Simulation summary

We ran r²SCAN+rVV10 on one H2O molecule in non-crystalline Ta₂O₅ (at rest in the lowest-energy site of one cell, centered 2.08 Å from the nearest atom of the pristine glass, shortest contact H–O 1.52 Å) (remark: a learned potential made the glass; for the intact gas, which may also react with the glass) and found that its net charge of the molecule from Bader analysis is 0.05 e, its longest intramolecular bond length is 1.023 Å, its maximum atomic displacement of the glass is 0.58 Å and its distortion energy of the glass matrix is 0.89 eV.
We ran r²SCAN+rVV10 on the etch step (*Si)2(*SiBr)SiBr + H(g) → Si-H-Si, with the radical bridging the two atoms whose bond has parted (H• breaking the Si-Si back bond) on Si(100)-(2×1):Br with one Br on each dimer atom (cell area 1.18 nm²) (remark: the saddle covers only a later part of the step) and found that its ΔZPE‡ (relative to the start of the reaction path) is -0.01 eV and its ZPE correction to E_TS (referenced to separated reactants) is 0.15 eV.